DFT results

Compound & Symmetry & Method & Result \\
\hline
Ga$_2$SrTe$_4$ & I4/m, tetragonal & r²SCAN + SOC & valence-band spin splitting 0.00 meV; linear-in-k valence-band spin-splitting parameter 0.00 eV Å; CB spin splitting 0.00 meV; conduction-band spin-splitting constant α 0.00 eV Å \\
Tl3Bi2ScTe6 & C2/m & r²SCAN + SOC & valence-band spin splitting 0.00 meV; linear-in-k valence-band spin-splitting parameter 0.00 eV Å; CB spin splitting 0.00 meV; conduction-band spin-splitting constant α 0.00 eV Å \\
Cd$_2$PCl & I$\bar{4}$2d, tetragonal & r²SCAN + SOC & valence-band spin splitting 2 meV; CB spin splitting 0.00 meV \\
TiRb$_2$Se$_2$S & P$\bar{1}$, triclinic & r²SCAN + SOC & valence-band spin splitting 0.00 meV; linear-in-k valence-band spin-splitting parameter 0.00 eV Å; CB spin splitting 0.00 meV; conduction-band spin-splitting constant α 0.00 eV Å \\
C12H12N2O4 & P-1 & r²SCAN + SOC & valence-band spin splitting 0.00 meV; linear-in-k valence-band spin-splitting parameter 0.00 eV Å; CB spin splitting 0.00 meV; conduction-band spin-splitting constant α 0.00 eV Å \\
KCsGeBr$_4$ & I4mm, tetragonal & r²SCAN + SOC & valence-band spin splitting 0.00 meV; linear-in-k valence-band spin-splitting parameter 0.23 eV Å; CB spin splitting 0.00 meV; conduction-band spin-splitting constant α 0.22 eV Å \\
AuBeCsS$_2$ & Cmme, orthorhombic & r²SCAN + SOC & valence-band spin splitting 0.00 meV; linear-in-k valence-band spin-splitting parameter 0.00 eV Å; CB spin splitting 0.00 meV; conduction-band spin-splitting constant α 0.00 eV Å \\
ThIn$_2$PbTe$_4$ & P2/m, monoclinic & r²SCAN + SOC & valence-band spin splitting 0.00 meV; linear-in-k valence-band spin-splitting parameter 0.00 eV Å; CB spin splitting 0.00 meV; conduction-band spin-splitting constant α 0.00 eV Å \\
TiAcO$_3$Cl & C2/m, monoclinic & r²SCAN + SOC & valence-band spin splitting 0.00 meV; linear-in-k valence-band spin-splitting parameter 0.00 eV Å; CB spin splitting 0.00 meV; conduction-band spin-splitting constant α 0.00 eV Å \\
strontium metaphosphate & P2$_1$/c, monoclinic & r²SCAN + SOC & valence-band spin splitting 0.00 meV; linear-in-k valence-band spin-splitting parameter 0.00 eV Å; CB spin splitting 0.00 meV; conduction-band spin-splitting constant α 0.00 eV Å \\
NaScSnCl6 & P-31c & r²SCAN + SOC & valence-band spin splitting 0.00 meV; linear-in-k valence-band spin-splitting parameter 0.00 eV Å; CB spin splitting 0.00 meV; conduction-band spin-splitting constant α 0.00 eV Å \\
PtLa$_4$O$_7$ & C2/m, monoclinic & r²SCAN + SOC & valence-band spin splitting 0.00 meV; linear-in-k valence-band spin-splitting parameter 0.00 eV Å; CB spin splitting 0.00 meV; conduction-band spin-splitting constant α 0.00 eV Å \\
C9H10O4 & P1 & r²SCAN + SOC & valence-band spin splitting 0.00 meV; CB spin splitting 0.00 meV \\
Li$_2$CsSbI$_6$ & R$\bar{3}$, rhombohedral & r²SCAN + SOC & valence-band spin splitting 0.00 meV; linear-in-k valence-band spin-splitting parameter 0.00 eV Å; conduction-band split-off energy 0.38 eV; CB spin splitting 0.00 meV; conduction-band spin-splitting constant α 0.00 eV Å \\
cesium zirconate & Cmcm, orthorhombic & r²SCAN + SOC & valence-band spin splitting 0.00 meV; linear-in-k valence-band spin-splitting parameter 0.00 eV Å; CB spin splitting 0.00 meV; conduction-band spin-splitting constant α 0.00 eV Å \\
C14H26Cl4Hg2N2O4P2S2 & P-1 & r²SCAN + SOC & valence-band spin splitting 0.00 meV; linear-in-k valence-band spin-splitting parameter 0.00 eV Å; CB spin splitting 0.00 meV; conduction-band spin-splitting constant α 0.00 eV Å \\